First-principles data

With DFT-r2SCAN, we obtain for Sc3CoNi2 (P4/mmm) an average net Bader charge per Sc atom of 1.47 e, an average net Bader charge per Co atom of -1.45 e and an average net Bader charge per Ni atom of -1.47 e. With r²SCAN+rVV10, we obtain for Tl4Sn5Sb8Se24 (C2/m, #12) an average net Bader charge per Tl atom of 0.59 e, an average net Bader charge per Sn atom of 1.34 e, an average net Bader charge per Sb atom of 1.02 e and an average net Bader charge per Se atom of -0.72 e. With DFT-r2SCAN, we obtain for La6Al2Ge (P-62m, #189) an average net Bader charge per La atom of 0.88 e, an average net Bader charge per Al atom of -1.65 e and an average net Bader charge per Ge atom of -1.98 e. With DFT-r2SCAN, we obtain for Mn2NbSi (Fm-3m) an average net Bader charge per Mn atom of 0.16 e, an average net Bader charge per Nb atom of 0.58 e and an average net Bader charge per Si atom of -0.89 e. Calculations on Mn3Ni2Pt3 (Immm, #71) with DFT-r2SCAN yield an average net Bader charge per Mn atom of 0.92 e, an average net Bader charge per Ni atom of -0.02 e and an average net Bader charge per Pt atom of -0.91 e. With DFT-r2SCAN, we obtain for langasite-type La3Ga5ZrO14 an average net Bader charge per La atom of 2.24 e, an average net Bader charge per Ga atom of 1.92 e, an average net Bader charge per Zr atom of 2.66 e and an average net Bader charge per O atom of -1.36 e. With DFT-r2SCAN, we obtain for Fr2RbPbF6 (Fm-3m, #225) an average net Bader charge per Fr atom of 0.94 e, an average net Bader charge per Rb atom of 0.90 e, an average net Bader charge per Pb atom of 1.95 e and an average net Bader charge per F atom of -0.79 e. With DFT-r2SCAN, we obtain for Fe5Pd6Cu (Immm, #71) an average net Bader charge per Fe atom of 0.62 e, an average net Bader charge per Pd atom of -0.54 e and an average net Bader charge per Cu atom of 0.12 e. With DFT-r2SCAN, we obtain for YZrAg (Cmcm, #63) an average net Bader charge per Y atom of 1.46 e, an average net Bader charge per Zr atom of 0.08 e and an average net Bader charge per Ag atom of -1.55 e. Calculations on Cs2Pb2TeS2 (C2/m, #12) with r²SCAN+rVV10 yield an average net Bader charge per Cs atom of 0.78 e, an average net Bader charge per Pb atom of 0.84 e, an average net Bader charge per Te atom of -1.07 e and an average net Bader charge per S atom of -1.09 e. With DFT-r2SCAN, we obtain for LaRhSbO (P4/nmm, #129) an average net Bader charge per La atom of 1.98 e, an average net Bader charge per Rh atom of -0.52 e, an average net Bader charge per Sb atom of -0.10 e and an average net Bader charge per O atom of -1.36 e. Calculations on TiRhZnAl (F-43m) with DFT-r2SCAN yield an average net Bader charge per Ti atom of 1.37 e, an average net Bader charge per Rh atom of -2.38 e, an average net Bader charge per Zn atom of -0.50 e and an average net Bader charge per Al atom of 1.51 e. With DFT-r2SCAN, we obtain for Ni4CuZn (Cmmm, #65) an average net Bader charge per Ni atom of -0.06 e, an average net Bader charge per Cu atom of -0.05 e and an average net Bader charge per Zn atom of 0.28 e. Calculations on ZrMnAu6 (C2/m, #12) with DFT-r2SCAN yield an average net Bader charge per Zr atom of 1.88 e, an average net Bader charge per Mn atom of 1.07 e and an average net Bader charge per Au atom of -0.49 e. With r²SCAN+rVV10, we obtain for CsTlZrCl6 (P-31c, #163) an average net Bader charge per Cs atom of 0.89 e, an average net Bader charge per Tl atom of 0.79 e, an average net Bader charge per Zr atom of 2.46 e and an average net Bader charge per Cl atom of -0.69 e. With DFT-r2SCAN, we obtain for Ca2Mg(BO3)2 (R-3m, #166) an average net Bader charge per Ca atom of 1.63 e, an average net Bader charge per Mg atom of 1.77 e, an average net Bader charge per B atom of 2.40 e and an average net Bader charge per O atom of -1.64 e. Calculations on Y2PtAg (Pmc21) with DFT-r2SCAN yield an average net Bader charge per Y atom of 1.67 e, an average net Bader charge per Pt atom of -2.04 e and an average net Bader charge per Ag atom of -1.30 e. With DFT-r2SCAN, we obtain for ScGe (Cmcm, #63) an average net Bader charge per Sc atom of 1.48 e and an average net Bader charge per Ge atom of -1.48 e. With r²SCAN+rVV10, we obtain for C17H18O5 (C2) an average net Bader charge per C atom of 0.29 e, an average net Bader charge per H atom of 0.05 e and an average net Bader charge per O atom of -1.14 e. With r²SCAN+rVV10, we obtain for CsK2Ca2Cl7 (I4/mmm) an average net Bader charge per Cs atom of 0.88 e, an average net Bader charge per K atom of 0.89 e, an average net Bader charge per Ca atom of 1.58 e and an average net Bader charge per Cl atom of -0.83 e. Calculations on Sc2ZnIn3 (Fmmm) with DFT-r2SCAN yield an average net Bader charge per Sc atom of 1.33 e, an average net Bader charge per Zn atom of -0.48 e and an average net Bader charge per In atom of -0.73 e. With r²SCAN+rVV10, we obtain for Ti3TaSe8 (R-3m, #166) an average net Bader charge per Ti atom of 1.68 e, an average net Bader charge per Ta atom of 1.85 e and an average net Bader charge per Se atom of -0.86 e. With DFT-r2SCAN, we obtain for Hf3SnC2 MAX phase an average net Bader charge per Hf atom of 1.79 e, an average net Bader charge per Sn atom of -0.98 e and an average net Bader charge per C atom of -2.19 e. With r²SCAN+rVV10, we obtain for Sr3OTe2 (C2/c) an average net Bader charge per Sr atom of 1.50 e, an average net Bader charge per O atom of -1.51 e and an average net Bader charge per Te atom of -1.49 e. With DFT-r2SCAN, we obtain for Sr2PtGeN (P21/m) an average net Bader charge per Sr atom of 1.43 e, an average net Bader charge per Pt atom of -1.58 e, an average net Bader charge per Ge atom of 0.47 e and an average net Bader charge per N atom of -1.76 e. Calculations on full-Heusler YPd2Pb with DFT-r2SCAN yield an average net Bader charge per Y atom of 1.73 e, an average net Bader charge per Pd atom of -0.82 e and an average net Bader charge per Pb atom of -0.09 e. With DFT-r2SCAN, we obtain for RaFe2S4 (I4/m, #87) an average net Bader charge per Ra atom of 1.62 e, an average net Bader charge per Fe atom of 1.08 e and an average net Bader charge per S atom of -0.94 e. Calculations on Ti3Rh12Sn (P4/mmm, #123) with DFT-r2SCAN yield an average net Bader charge per Ti atom of 1.57 e, an average net Bader charge per Rh atom of -0.47 e and an average net Bader charge per Sn atom of 0.88 e. Calculations on BaMg5As4 (P-3m1) with DFT-r2SCAN yield an average net Bader charge per Ba atom of 1.33 e, an average net Bader charge per Mg atom of 1.60 e and an average net Bader charge per As atom of -2.34 e. Calculations on Pt2Mo-type MoNi2 with DFT-r2SCAN yield an average net Bader charge per Mo atom of 0.62 e and an average net Bader charge per Ni atom of -0.31 e. Calculations on Ta2GaN (P63/mmc) with DFT-r2SCAN yield an average net Bader charge per Ta atom of 1.10 e, an average net Bader charge per Ga atom of -0.45 e and an average net Bader charge per N atom of -1.75 e. Calculations on La2Y2Ge2N (I4/mmm, #139) with DFT-r2SCAN yield an average net Bader charge per La atom of 1.44 e, an average net Bader charge per Y atom of 1.69 e, an average net Bader charge per Ge atom of -2.15 e and an average net Bader charge per N atom of -1.95 e.